Calculated properties

formula  system  theory  C-C distance in the transition state (breaking bond) [Å]  magnitude of the transition state's imaginary frequency (rigid slab) [cm-1]  net Bader charge on the adsorbate in the transition state [e]  zero-point correction to the forward barrier [eV]
the reaction CCHCHCCHC* → CCHCHC* + CHC* on Rh(111) precovered with 4.0 CO per nm²  1.01 nm² cell  rev-vdW-DF2  2.12  370  -0.72  -0.11